Q: What does r²SCAN give for LaNi4Zn (space group F-43m)?
A: The site magnetic moment (max.) is 0.26 Bohr magnetons, the magnetisation μ_0M is 0.10 T, the spin polarization ratio at the Fermi energy (absolute value) is 48 % and the lowest energy among non-FM spin configurations, referenced to FM is 4 meV per magnetic atom.